First-principles data

Q: What does HSE give for trigonal KNaCu₂Se₂ [P-3m1, trigonal]?
A: The calculated energy gap is 1.3 eV.

Task: estimate the HSE result for Rb3SiS3 [C2/m].
Answer: calculated lowest direct bandgap 3.95 eV and calculated band gap in the presence of spin-orbit coupling 3.71 eV